HSE06-D3(BJ)//r2SCAN+rVV10 with a ωB97M-V cluster correction gives the reaction O-H* + SiCl4 + MeNH2 → O-SiCl3* + MeNH2·HCl (first ligand exchange) on (101) face of α-cristobalite (SiO$_2$) bearing 4.9 single silanols (≡Si–OH) per square nanometre (1.63 nm² supercell) (remark: r2SCAN+rVV10 missed its lab check on barriers) an activation energy from the adsorbed state of 0.51 eV, a ΔE$_{TS}$ (vs. separated reactants) of -0.87 eV, a backward activation energy from the adsorbed product complex of 1.73 eV and an overall energy barrier including desorption (largest rise from any state to a subsequent one) of 1.69 eV.